LC-ωPBE run on CsBa2SnS4Cl (P21/c), on the r2SCAN+rVV10 structure finished: calculated least direct gap = 8.86 eV
HSE06+D3 run on BaEu2ZnO5 (Pnma, No. 62) finished: calculated least direct gap = 3.21 eV
r2SCAN0 run on Pb3BiV3O12 (Cc, No. 9) finished: calculated least direct gap = 4.93 eV
DD-RSH-CAM with spin-orbit coupling run on B1 NaBr, structure relaxed with r2SCAN+rVV10 finished: calculated least direct gap = 7.30 eV [experiment: band gap = 7.7 eV (single crystal)]
r2SCAN0 run on CsCl-type CsBr (Pm-3m, No. 221) finished: calculated least direct gap = 6.77 eV [experiment: band gap = 7.3 eV (CsCl type, mostly low-temperature values)]
G0W0@PBE run on rock-salt BaO, single point on the r2SCAN geometry finished: calculated least direct gap = 3.72 eV [experiment: smallest direct gap = 3.98 eV (NaCl type, single crystal, 2 K, direct gap at X point)]
G0W0@PBE run on hexagonal GaS, structure relaxed with r2SCAN+rVV10 finished: calculated least direct gap = 2.86 eV [experiment: smallest direct gap = 3.1 eV (hexagonal layered)]
HSEsol run on Cs2AgInCl6 double perovskite (Fm-3m) finished: calculated least direct gap = 2.33 eV
DD-r2SCANH with spin-orbit coupling run on Rb2In2(Te4O10)(TeO3)2 (P-1, No. 2), single point on the r2SCAN geometry finished: calculated least direct gap = 5.63 eV
HSE06 run on dolomite CaMg(CO3)2 finished: calculated least direct gap = 7.73 eV
r2SCAN0 run on pyrite-type NiS2 (Pa-3) finished: calculated least direct gap = 4.10 eV
optB88-vdW run on olivine-type Cd2GeO4 finished: calculated least direct gap = 1.11 eV